Simulation summary

monoclinic Sr2LuBiO6 in No. 12, +1.6% isotropic strain within the (010) plane
functional: HSE06
theoretical band gap: 3.48 eV

monoclinic C4H2N4S4 in No. 15, pressurized to 4.5 GPa
functional: HSE06+D3
theoretical band gap: 4.15 eV

Mn2FeCoC4 in I-4, -3.6% uniaxial strain along [001], other dimensions held
functional: PBEsol
theoretical band gap: 0.00 eV

Co2Pt7 in P-31m
functional: HSE06
theoretical band gap: 0.00 eV

orthorhombic La4Ir3Ge in No. 25, pressurized to 6 GPa
functional: PBEsol
theoretical band gap: 0.00 eV

tetragonal MgSn3 in No. 123
functional: MS1
theoretical band gap: 0.00 eV

tetragonal Zr2FePd in No. 123, all spins aligned parallel
functional: HSE06
theoretical band gap: 0.00 eV

CdPb2ZnO4 in Imm2, at 5 GPa
functional: r2SCAN
theoretical band gap: 1.44 eV

Ti5W in P6/mmm
functional: r²SCAN+rVV10
theoretical band gap: 0.00 eV

monoclinic diarsenic triselenide in No. 12, +2% strain along [010], no Poisson relaxation
functional: HSE06+D3
theoretical band gap: 0.96 eV
measured: unstrained As2Se3 (phase not stated): optical gap = 1.78 eV (single crystal, 298 K, photon energy where absorption coefficient is 100 cm-1)

orthorhombic Ni2RhAl5 in No. 44
functional: HSE06
theoretical band gap: 0.00 eV

MgSn4N5 in Immm
functional: HSE06
theoretical band gap: 0.00 eV

La4PtO8 in Cmmm, at 6 GPa
functional: M06-HF
theoretical band gap: 9.87 eV

orthorhombic IrGe in No. 62
functional: optB88-vdW
theoretical band gap: 0.00 eV
measured: band gap = 0 eV (B13, MnP type, a metal, no gap)

tetragonal AgIn8 in No. 139
functional: OFR2
theoretical band gap: 0.00 eV

rhombohedral Sn2Ge3 in No. 160
functional: HSE06
theoretical band gap: 0.00 eV

trigonal BaMgAg2Ta2O8 in No. 147
functional: HSE06
theoretical band gap: 3.86 eV

orthorhombic MgY5Mn3Ni3 in No. 44
functional: HISS
theoretical band gap: 0.00 eV

trigonal InGaSSe2 in No. 156, lattice fixed to that of InSbSSe2
functional: HSE12s
theoretical band gap: 0.68 eV

orthorhombic Rb3NbSe3Te in No. 36, ordering with Cm symmetry, 40% of pairs unlike
functional: LDA
theoretical band gap: 1.58 eV

rhombohedral Cu4In3Sn3Sb2 in No. 160, lattice fixed to that of Au4In3Sn3Sb2
functional: HSE03
theoretical band gap: 0.00 eV

wurtzite cadmium monosulfide, initially wurtzite
functional: r²SCAN0
theoretical band gap: 3.20 eV
measured: band gap = 2.4 eV (greenockite)

Sr3HfTiO7 in I4mm, +1.5% biaxial strain in the (110) plane
functional: PBE0
theoretical band gap: 3.99 eV

hexagonal CHBr3 in No. 173, pressurized to 8 GPa
functional: B3PW91
theoretical band gap: 4.76 eV

K2NiF4-type dibarium stannate, under +4.5% shear between [110] and [001]
functional: DSH
remark: doubtful: differences from other cells or methods may come from unequal k-meshes, smearings or other settings
theoretical band gap: 5.63 eV

rhombohedral MgSc2SiO6 in No. 148
functional: evGW0@r²SCAN
theoretical band gap: 7.75 eV

ZnSiPSb in Cc
functional: HSE06
theoretical band gap: 1.48 eV

trigonal Ta2Re2STe7 in No. 156, lattice fixed to that of V2Re2STe7
functional: r²SCAN+rVV10
theoretical band gap: 0.00 eV

BiAs5S2Te7 in Cm
functional: HSE06+D3(BJ)
theoretical band gap: 0.58 eV

monoclinic Sn2Ta2O7 in No. 12
functional: HSEsol
theoretical band gap: 2.57 eV

In5HfN6 in C2/m
functional: PBEsol
theoretical band gap: 0.00 eV

tetragonal GdMnRuPb2 in No. 119
functional: PBEsol
theoretical band gap: 0.00 eV